| Formula | Symmetry | System | Theory | Remark | Lowest resonant phonon-scattering frequency (sharp or broad, from the scattering phase shifts) [THz] |
|---|---|---|---|---|---|
| 4H-carborundum | P6$_3$mc | interstitial Ti (Ti$_{i}$), 4H, Q = +2, 2 unpaired e⁻ | HSE06 (partly with r2SCAN force constants) + T-matrix | not checked against measurements; the defect's scattering is probably a little low; a charged defect's resonance can depend on the cell's size; leaves out scattering by the defect's spin or reorientation; from a small supercell, whose images affect the defect strongly | 6.5 |